First-principles data

formula  case  functional  formation energy of the defect with the Fermi level at mid-gap, under growth conditions that favour it [eV]  interstitial formation energy at mid-gap (elemental reference) [eV]
orthorhombic AgInS2  P in an interstitial position (P_i)  the study of a defect (r²SCAN, against HSE06's band edges)  2.07  2.02